Computed values

1. Pt2B (space group P4/mmm, tetragonal): MS-B86bl formation energy from the elements -0.14 eV atom⁻¹
2. Pb2H6Zn (space group P2_1/c, monoclinic): r²SCAN+rVV10 formation energy from the elements 0.33 eV atom⁻¹
3. Ag2TlNbO4 (space group I-42m, tetragonal): MS-PBEl formation energy from the elements -1.24 eV atom⁻¹
4. BiTaS4 (space group C2/m): r²SCAN+D3(BJ) formation energy from the elements -0.80 eV atom⁻¹
5. AgIn5 (space group Cmmm, orthorhombic): PET-OMat-S (machine-learned potential) (remark: doubtful: it relaxed to a cell whose proportions differ from the given one's by over 8%) formation energy from the elements 0.02 eV atom⁻¹
6. Co3Al (space group P4/mmm, tetragonal): r²SCAN formation energy from the elements -0.28 eV atom⁻¹
7. Nb2WTe6 (space group C2/m, monoclinic): rev-vdW-DF2 formation energy from the elements -0.29 eV atom⁻¹
8. Ir3CuAl4 (space group I4/mmm), I4/mmm order with 50% unlike pairs: vdW-DF-C09 (remark: doubtful: it includes the strain energy of another functional's geometry) formation energy from the elements -0.79 eV atom⁻¹